First-principles data

Compound	Case	Method	Result
gaseous Mg(OMe)2	name: dimethoxomagnesium	ωB97M-V//ωB97X-D3(BJ)	Mg 3s share of the extra electron's orbital in the relaxed anion 59 %; O 2p share of the extra electron's orbital in the relaxed anion 5 %; share of the extra electron's orbital in the relaxed anion that lies outside the free atoms' occupied shells 31 %; root-mean-square radius of the extra electron's orbital in the relaxed anion 2.5 Å
gaseous Mg(tBu)Cl	name: (tert-butyl)chloromagnesium	ωB97M-V//ωB97X-D3(BJ)	Mg 3s share of the extra electron's orbital in the relaxed anion 51 %; C 2p share of the extra electron's orbital in the relaxed anion 10 %; share of the extra electron's orbital in the relaxed anion that lies outside the free atoms' occupied shells 28 %; root-mean-square radius of the extra electron's orbital in the relaxed anion 2.6 Å